According to r2SCAN meta-GGA, V_O near the SiO₂/polar-face 4H-SiC interface (model 3) (depth 3.2 Å in a-SiO₂ from interface 1, on Si-face 4H-SiC (0001), site with 2 Si bonds) (remark: one site in one model; one charge is only metastable; the same calculation in HSE06 missed its lab check) has a +2/0 CTL referenced to the 4H-SiC VBM of -0.50 eV, a +1/0 CTL referenced to the 4H-SiC VBM of -1.13 eV, a 0/-1 CTL referenced to the 4H-SiC VBM of 5.17 eV, a 0/-2 CTL referenced to the 4H-SiC VBM of 4.18 eV and a -1/-2 CTL referenced to the 4H-SiC VBM of 3.19 eV.